Calculated properties

r²SCAN predicts that YAg2 (space group No. 139) has an interband ε2 (3 eV) of 6.8 and an interband ε2 (5 eV) of 5.5.
r²SCAN gives A15 V3Pd (space group No. 223) an interband ε2 (3 eV) of 17 and an interband ε2 (5 eV) of 8.6.